Computed values

PET-OMat-S (machine-learned potential) predicts that the (10-10) face of MnAl5 in #182 (film thickness 4.1 Å) has a surface energy of 1.35 J/m².
r2SCAN+D3(BJ)+SOC predicts that the (100) face of PtCu3 in #139 (film thickness 7.4 Å) (remark: doubtful: it includes the strain energy of another functional's geometry) has a surface energy of 2.42 J/m².
HSEsol+SOC gives the (010) face of silver antimony sulfide in #62 (film thickness 9.6 Å) (remark: doubtful: it includes the strain energy of another functional's geometry) a surface energy of 0.24 J/m².
DFT (PBEsol) predicts that the (110) face of Pb5SnS6 in #10 (film thickness 10.8 Å) has a surface energy of 0.43 J/m².
DFT (r2SCAN) gives the (110) face of Ta3Cr in #123 (film thickness 8.9 Å) a surface energy of 2.65 J/m².
hybrid DFT (HSE06) predicts that the (10-10) face of Ba2LaAg6 in #191 (film thickness 14.4 Å) (remark: doubtful: it includes the strain energy of another functional's geometry) has a surface energy of 0.61 J/m².
BEEF-vdW predicts that the (100) face of cerium disulfide in #129 (film thickness 16.0 Å) (remark: doubtful: it includes the strain energy of another functional's geometry) has a surface energy of 0.32 J/m².
DFT (PBEsol) gives the (11-20) face of Ca4PdAu2Ag in #166 (film thickness 12.6 Å) a surface energy of 0.72 J/m².
DFT (PBEsol) predicts that the (101) face of YFeB in #129 (film thickness 12.7 Å) has a surface energy of 1.99 J/m².
DFT (r2SCAN) predicts that the (010) face of RbKPt2O4 in #38 (film thickness 9.5 Å) has a surface energy of 0.19 J/m².
DFT (PBEsol) predicts that the (010) face of FePd2Ni6 in #12 (film thickness 3.6 Å) has a surface energy of 2.37 J/m².
r2SCAN+D4 gives the (100) surface of GaAl4As5 in I-4m2 (8.0 Å film) a surface energy of 0.94 J/m².
hybrid DFT (HSE06) predicts that the (100) face of NiSn4 in #125 (film thickness 9.4 Å) (remark: doubtful: it includes the strain energy of another functional's geometry) has a surface energy of 0.65 J/m².
DFT (PBEsol) predicts that the (010) face of Sr6GeN2 in #12 (film thickness 7.9 Å) has a surface energy of 0.46 J/m².
hybrid DFT (HSE06) predicts that the (110) face of IrCo7Ni2 in #12 (film thickness 9.8 Å) (remark: doubtful: it includes the strain energy of another functional's geometry) has a surface energy of 2.03 J/m².
r2SCAN+SOC predicts that the (100) surface of Zr4TiIn3 in I4/mmm (10.8 Å film) (remark: doubtful: it includes the strain energy of another functional's geometry) has a surface energy of 1.47 J/m².
MACE-MPA-0 (machine-learned potential) gives the (100) face of Hf3NbCN2 in #107 (film thickness 11.2 Å) a surface energy of 1.70 J/m².
SOGGA predicts that the (001) surface of LaNiSnSi in Cmcm (6.5 Å film) (remark: doubtful: it includes the strain energy of another functional's geometry) has a surface energy of 1.34 J/m².
vdW-DF2 gives the (110) face of NiCuAl2 in #225 (film thickness 4.1 Å) (remark: doubtful: it includes the strain energy of another functional's geometry) a surface energy of 0.78 J/m².
DFT (r2SCAN) predicts that the (110) surface of Ti4NiZn in P4/mmm (4.2 Å film) has a surface energy of 1.99 J/m².
EAM (force field) gives the (0001) face of Fe9PtPd2 in #164 (film thickness 19.1 Å) a surface energy of 1.43 J/m².
DFT (LDA) predicts that the (001) face of Ni4Au2Si7 in #12 (film thickness 14.9 Å) (remark: doubtful: it includes the strain energy of another functional's geometry) has a surface energy of 2.28 J/m².
hybrid DFT (HSE06) gives the (11-20) face of chromium gallium carbide in #166 (film thickness 4.3 Å) (remark: doubtful: it includes the strain energy of another functional's geometry) a surface energy of 2.09 J/m².
DFT (r2SCAN) gives the (010) face of InAl4As3Sb2 in #8 (film thickness 4.2 Å) a surface energy of 0.54 J/m².